DFT results

Sn2In7 in P-31m, Si on the Sn site (Si_Sn), 1 of 6 replaced
functional: PBEsol
remark: doubtful
substitution energy E_sub: 1.0 eV

GaInNi12MoV in I4mm
functional: PET-OMat-S (machine-learned potential)
polycrystalline shear wave velocity: 3.050 km/s
Debye temperature from elastic constants: 445.3 K

In4GeS3 in Pmmn, (100)-oriented surface, 5.5 Å slab
functional: r2SCAN
mean NN distance: 2.639 angstrom
film thickness (nucleus to nucleus): 4.700 angstrom
minimum distance between any two atoms: 2.566 angstrom

ordered ZnS0.5Te0.5 in R3m
functional: PBEsol
ΔHf: -0.5 eV per atom

V2WCr3 in Cmmm, (100) surface, 8.3 Å film
functional: HSEsol
calculated energy gap: 0.0 eV

PtSrPoO6 in P312, (11-20)-oriented surface, 10.8 Å slab
functional: HISS
ionization potential (IP): 7.3 eV

Al5NiCo4 in P4/mmm, (110)-oriented surface, 4.0 Å slab
functional: LDA
remark: doubtful: it includes the strain energy of another functional's geometry
γ_surf: 2.6 J/m2

BiSb5Se6Te3 in P1, neutral native Bi interstitial (Bi_i), 30 atoms per supercell
functional: r²SCAN+D3(BJ)
maximum host-atom displacement: 1.086 angstrom

CrBO4 in I-4, (100)-oriented surface, 4.6 Å slab
functional: WC
remark: doubtful: it includes the strain energy of another functional's geometry
γ_surf: 0.5 J/m2

TiCuB in Cmcm
functional: PET-OMAD-S (machine-learned potential)
polycrystalline shear modulus in the Voigt-Reuss-Hill approximation: 124.1 GPa
Hill-averaged Young's modulus: 300.7 GPa
Poisson's ratio (Hill): 0.211
speed of sound (longitudinal, polycrystalline): 7.301 km/s
polycrystalline shear wave velocity: 4.418 km/s
Debye temperature from elastic constants: 661.0 K

Mo2SiGe3 in Cm, neutral Mo vacancy (next to 8 Ge and 2 Si), 36-atom cell
functional: LDA
density of electronic states g(E) within roughly 0.4 eV on either side of the Fermi level: 0.208 states/eV per atom

In3Ga2P4Sb in P1, neutral Ga-on-Sb antisite, 40-atom cell, from the pure elements
functional: LDA
remark: doubtful: it includes the strain energy of another functional's geometry
energy of formation: 1.5 eV

GaZn2Sc3 in P4/mmm, neutral vacant Sc site (Vac_Sc) (next to 4 Ga and 4 Zn), 24-atom cell, chemical potentials of the pure elements
functional: HSE06
remark: doubtful: it includes the strain energy of another functional's geometry
energy of formation: 2.1 eV

Au2CoSc3 in P4/mmm
functional: WC
density of electronic states g(E) within roughly 0.4 eV on either side of the Fermi level: 0.757 states/eV per atom
spin polarization near the Fermi level: 2.55 %
largest single-site spin moment (m_max): 0.697 μ_B

CoNiZn2 in Fm-3m
functional: PBEsol
minimum optical phonon frequency ω_min at the Γ point (imaginary modes negative): 208.2 cm⁻¹

Fe2Sb3 in R-3c, (10-11)-oriented surface, 10.4 Å slab
functional: HISS
remark: doubtful
work function φ: 4.6 eV